First-principles data

| Compound | Symmetry | Functional | Bulk elastic modulus [GPa] |
|---|---|---|---|
| AlIr<sub>2</sub>O<sub>6</sub> | P321 | r²SCAN | 262 |
| BaBOF<sub>3</sub> | P2<sub>1</sub>/c | r²SCAN | 54 |
| Lu<sub>3</sub>HgN | Pm-3m | r²SCAN | 108 |
| GdAuTe<sub>2</sub> | P3m1 | r²SCAN | 56 |
| K4CoMo3O12 | P-1 | r2SCAN+U | 28 |
| LaBi<sub>2</sub>O<sub>4</sub>Cl | P4/mmm | r²SCAN | 70 |
| Ni<sub>6</sub>Ge<sub>2</sub>B | P-62m | r²SCAN | 209 |
| perovskite PrVO<sub>3</sub> | - | r²SCAN | 184 |